SG4 run on SrCu2SiAs in I4mm finished: ΔEf = -0.50 eV per atom
r²SCAN+rVV10 run on Ga5Al3Sb8 (gallium aluminum antimonide) in R3m (remark: doubtful: it includes the strain energy of another functional's geometry) finished: ΔEf = -0.21 eV per atom
PET-OMat-S (machine-learned potential) run on SrPdAl3 in I4mm finished: ΔEf = -0.54 eV per atom
PBEsol run on SrBi2S4 (strontium bismuth sulfide) in Cmcm finished: ΔEf = -0.92 eV per atom
HSE06 run on CsRbLi2TiSe4 in P2 finished: ΔEf = -1.43 eV per atom
r2SCAN run on Ir3Al5 intermetallic in P2/m finished: ΔEf = -0.60 eV per atom
BEEF-vdW run on Cu2CdSnSe2Te2 in Fmm2 finished: ΔEf = -0.28 eV per atom
r2SCAN run on W2Ge3 (tungsten germanide) in I4/mmm finished: ΔEf = 0.31 eV per atom
HSE06 run on NbMo5W2 in P-4m2 finished: ΔEf = 0.09 eV per atom
PBEsol run on Ca2Ag2Al intermetallic in Immm finished: ΔEf = -0.34 eV per atom
HSE06 run on PdAg3 intermetallic in I4/mmm (remark: doubtful: it includes the strain energy of another functional's geometry) finished: ΔEf = -0.10 eV per atom
r²SCAN+rVV10 run on TaNbAs2 in Pc (remark: doubtful: it includes the strain energy of another functional's geometry) finished: ΔEf = -0.72 eV per atom
r2SCAN run on Ta4Hf3NbC4 (tantalum hafnium niobium carbide) in P1 finished: ΔEf = -0.72 eV per atom
PBEsol run on CdB2SiO6 in R-3 finished: ΔEf = -2.33 eV per atom
r2SCAN run on BaSc3Al8 intermetallic in P3m1 finished: ΔEf = -0.35 eV per atom
optB88-vdW run on Ta2NbSb (tantalum niobium antimonide) in P42/mmc (remark: doubtful: it includes the strain energy of another functional's geometry) finished: ΔEf = -0.02 eV per atom
PBEsol run on BaScB2O6 in R-3 finished: ΔEf = -2.76 eV per atom
r²SCAN+rVV10 run on ZrNiZnAl intermetallic in P-6m2 finished: ΔEf = -0.50 eV per atom
PET-OMat-S (machine-learned potential) run on Mg5PdSn intermetallic in P4/mmm finished: ΔEf = -0.32 eV per atom
r²SCAN+D3(BJ)-ATM run on potassium hexafluoroiodate (KIF6) in R-3 finished: ΔEf = -2.08 eV per atom
PBEsol run on WNb2Al9 intermetallic in Fmmm finished: ΔEf = -0.32 eV per atom
PET-MAD-S 1.6 (machine-learned potential) run on TaWAu8 intermetallic in Cmmm finished: ΔEf = 0.04 eV per atom
PET-OMat-S (machine-learned potential) run on PdAuZn intermetallic in Cm finished: ΔEf = -0.37 eV per atom
rSCAN run on In2Al5As4Bi3 in R3m (remark: doubtful: it includes the strain energy of another functional's geometry) finished: ΔEf = -0.26 eV per atom